Calculated properties

LAK on r2SCAN geometries run on a-InZnO (In:Zn = 2:1), O atom (neighbours In at 2.05 Å (which has 5 O), Zn at 2.05 Å (4 O), In at 2.08 Å (5 O); 2.72 Å from the defect) at an O vacancy with one H 3.7 Å away (charge -1; as H on metal; the missing O was bonded to 1 In and 2 Zn; the metals nearest to the vacant site are Zn at 1.7 Å, In at 1.8 Å, Zn at 1.8 Å, Zn at 3.0 Å and In at 3.4 Å) (remark: such values missed their lab check; a learned potential made the glass; it may ionize in a larger cell; metals trap two of the electrons, and in HSE06 such forms are almost never as stable as charge +1) finished: oxygen-17 quadrupolar coupling C_Q = -4.42 MHz, asymmetry parameter of the nuclear quadrupole interaction = 0.43
ωB97M-V/C-PCM//B3LYP-D4 run on the aqueous cleavage of the Si-O bond of Si(OH)2-O in the ring Si(OH)2O(SiH2O)4 (a cluster model of SiO2) by HF with H3PO4, 3 further explicit waters, etchant at 1 mol/L, its parts already together, associative path (remark: this method missed its lab check) finished: Gibbs free energy of activation ΔG‡ at 25 °C for the greatest climb from the reactants or any previously reached minimum = 46.9 kJ/mol, log₁₀(k_TST/s⁻¹) per bond (25 °C, [preassociated etchant] = 1 M) = 4.6